Compound & Space group & System & Theory & Result \\
\hline
PdInBi & P63mc & - & PET-OMat-S (machine-learned potential) & frequency of the lowest Γ-point optical mode (negative values denote imaginary frequencies) 38.26 1/cm \\
Eu$_3$Mg$_2$Cu$_2$P$_4$ & P$\bar{3}$m1, no. 164 & cell parameters taken from Ba$_3$Mg$_2$Cu$_2$P$_4$ & DFT (r2SCAN) & frequency of the lowest Γ-point optical mode (negative values denote imaginary frequencies) 40.18 1/cm \\
CaZnGa$_2$ & Cmcm, no. 63 & - & DFT (PBEsol) & frequency of the lowest Γ-point optical mode (negative values denote imaginary frequencies) 79.90 1/cm; electron-phonon coupling constant λ 0.478; electron mean free path (EMFP) at room temperature 7.109 nm \\
BaAsF & Cmcm & +1% biaxial strain in the (001) plane & PET-MAD-S 1.6 (machine-learned potential) & frequency of the lowest Γ-point optical mode (negative values denote imaginary frequencies) 66.19 1/cm \\